Calculated properties

Q: What does ωB97M-V//r²SCAN+rVV10 give for thiophene adsorbed on bare monoclinic HfO2(-111) (coverage 0.76 per nm², intact) (remark: not checked against measurements)?
A: The adsorption energy (negative if bound) is -1.17 eV.

Task: estimate the rev-vdW-DF2//r²SCAN+rVV10 result for acetic acid adsorbed on α-quartz SiO2(0001) with 9.7 geminal silanols per nm² (coverage 0.70 per nm², intact) (remark: the same calculation in r2SCAN+rVV10 missed its lab check).
Answer: adsorption energy (negative if bound) -0.64 eV

Q: What does optB88-vdW//rev-vdW-DF2 give for SiBr2(CH3)2(ads) on Mo(110) (remark: the same calculation in rev-vdW-DF2 missed its lab check)?
A: The adsorption energy E_ads (negative = bound) is -1.01 eV and the formation energy referenced to gas-phase CH4, SiH4, HBr and H2 is -2.42 eV.

Task: estimate the HSE06-D3//r²SCAN+rVV10 result for AlCl3 on the α-Al2O3(1-102) facet, hydroxylated with 4.1 terminal and 4.1 bridging OH per nm² (associative (non-dissociative) adsorption at 0.82 nm⁻²) (remark: not checked against measurements; partly dissociated, with a bond stretched by over 18%; counts from the monomer, though the vapour can be largely dimers; a bond of the surface opens).
Answer: adsorption energy (negative if bound) -3.66 eV

Task: estimate the r²SCAN+rVV10 result for WCl6 adsorption on Si(100)-2×1 with a single H on each atom of every dimer (associative (non-dissociative) adsorption at 0.85 nm⁻²) (remark: not checked against measurements; the gap nearly closes, so it's sensitive to the cell and method).
Answer: adsorption energy (negative if bound) -0.54 eV

Task: estimate the optB88-vdW//rev-vdW-DF2 result for HI adsorbed on the Co/Si termination of CoSi(100) (remark: the same calculation in rev-vdW-DF2 missed its lab check).
Answer: adsorption energy E_ads (negative = bound) -0.77 eV

Task: estimate the RPBE-D3//r²SCAN+rVV10 result for MeOH adsorbed on hydroxylated wurtzite ZnO(10-10), with 3.0 terminal OH, 3.0 bridging OH and 3.0 H2O per nm² (associative (non-dissociative) adsorption at 0.75 nm⁻²) (remark: not checked against measurements).
Answer: adsorption energy (negative if bound) -0.59 eV

Q: What does RPBE-D3//r²SCAN+rVV10 give for CHF3 on an initially clean TiO2(101) surface, anatase polymorph (associative (non-dissociative) adsorption at 0.86 nm⁻²) (remark: not checked against measurements)?
A: The adsorption energy (negative if bound) is -0.31 eV.

Task: estimate the RPA+rSE@PBEsol//r²SCAN+rVV10 result for AlMe3 adsorbed on β-Si3N4(0001) with 6.0 Cl and 6.0 NH per nm² (associative (non-dissociative) adsorption at 0.67 nm⁻²) (remark: not checked against measurements; counts from the monomer, though the vapour can be largely dimers; at best metastable, as a reacted form is lower in r2SCAN+rVV10).
Answer: adsorption energy (negative if bound) -0.36 eV

Q: What does rev-vdW-DF2 give for atomic F adsorbed on bare C54-TiSi2(001) (coverage of 0.64 × 10¹⁴ cm⁻²) (remark: not checked against measurements; the thin slab distorts; the surface is metastable, as it has a lower form)?
A: The adsorption energy (negative if bound) is -5.82 eV and the adsorption energy referenced to half a gas-phase F2 molecule is -4.64 eV.

Q: What does rev-vdW-DF2 give for CH3CH(CH3)OH(ads) on Ru(0001) (remark: this method missed its lab check)?
A: The adsorption energy E_ads (negative = bound) is -0.91 eV and the formation energy referenced to gas-phase CH4, H2O and H2 is 1.22 eV.

Q: What does r²SCAN+rVV10 give for SiF4 adsorbed on W(110), with half a layer of O in threefold hollows (2×1) (coverage 0.88 per nm², intact) (remark: not checked against measurements)?
A: The adsorption energy (negative if bound) is -0.38 eV.